Calculated properties

r2SCAN meta-GGA predicts that triclinic Ca2O7V2 (P-1, #2) has an elastic constant (C44) of 26.7 GPa, an elastic constant (C55) of 52.5 GPa, an elastic constant (C66) of 35.5 GPa, an elastic constant (C14) of 1.5 GPa, an elastic constant (C15) of -20.2 GPa and an elastic constant (C16) of -26.6 GPa. r2SCAN meta-GGA gives rhombohedral Mg2NbO6Sc (R3, #146) an elastic constant (C15) of -7.6 GPa. r2SCAN meta-GGA predicts that liberite (BeLi2O4Si) has an elastic constant (C46) of -1.6 GPa. r2SCAN meta-GGA predicts that monoclinic Ag2Cr2GeS6 (C2/m, #12) has an elastic constant (C11) of 129 GPa, an elastic constant (C12) of 31.7 GPa, an elastic constant (C13) of 34.9 GPa, an elastic constant (C22) of 106 GPa, an elastic constant (C23) of 11.5 GPa and an elastic constant (C33) of 158 GPa.